Simulation summary

- AlB2N2P in Cm: r2SCAN+D3(BJ) a 10.89 angstrom, b 2.898 angstrom, lattice constant c 4.901 angstrom
- BiI2S2Sb in Pmc21: PBE+D3(BJ) a 4.105 angstrom, b 10.16 angstrom, lattice constant c 8.441 angstrom
- CoTi in Pm-3m, W-for-Ti substitution, on 1 of 16 sublattice sites: GGA-PBEsol a 2.937 angstrom, mean distance between the dopant and its 8 nearest neighbours 2.592 angstrom, relative change in volume per atom 0.133 %
- MgSiO3 in C2/m, N substituting for O (site 3 of 3), 1 in 18: GGA-PBEsol a 12.51 angstrom, b 2.906 angstrom, lattice constant c 5.638 angstrom, average distance from the dopant atom to the nearest neighboring atom 1.680 angstrom, relative change in volume per atom 0.700 %
- Ni4SnZr in F-43m: r²SCAN a 6.869 angstrom
- CdO2Zn in P-4m2, Al-for-Cd substitution, on 1 of 8 sublattice sites: GGA-PBEsol a 3.370 angstrom, lattice constant c 4.769 angstrom, mean distance between the dopant and its 4 nearest neighbours 1.807 angstrom, relative change in volume per atom -2.503 %
- Mg3Zn3TeSe5 in P31m, Sb substituting for Se (next to 1 Mg and 3 Zn), 20% Sb: r²SCAN a 7.228 angstrom, lattice constant c 7.022 angstrom, mean distance between the dopant and its 4 nearest neighbours 2.670 angstrom, relative change in volume per atom 4.034 %
- S8SnTi3 in P-3m1: PBE+D3(BJ) a 6.939 angstrom, lattice constant c 5.557 angstrom
- Pb2ZrTiO6 in I4mm, V substituting for Zr, 1 in 4: GGA-PBEsol a 5.617 angstrom, lattice constant c 8.327 angstrom, mean distance between the dopant and its 6 nearest neighbours 2.002 angstrom, relative change in volume per atom -1.462 %
- BaO9Sr2Ti3 in P-3m1: GGA-PBEsol a 5.543 angstrom, lattice constant c 6.782 angstrom
- BiCo4Sb3Zr4 in P-43m: GGA-PBE a 6.128 angstrom
- HgMg2S2Se in P3m1: GGA-PBEsol a 4.120 angstrom, lattice constant c 10.05 angstrom